Compound; Space group; Theory; Orbital-resolved DOS at EF for Y 4d (eV⁻¹ per Y atom); Orbital-resolved DOS at EF for Pt 5d (eV⁻¹ per Pt atom); Orbital-resolved DOS at EF for Ga 4s (eV⁻¹ per Ga atom); Orbital-resolved DOS at EF for Ga 4p (eV⁻¹ per Ga atom)
YPtGa; Pnma; r2SCAN; 0.58; 0.22; 0.042; 0.56